Computed values

Calculations on KNa2GaI4 (space group P2/m) with r²SCAN+rVV10 yield a mean Bader basin volume (K) of 21.5 Å³, a mean Bader basin volume (Na) of 10.4 Å³, a mean Bader basin volume (Ga) of 26.0 Å³ and a mean Bader basin volume (I) of 54.6 Å³.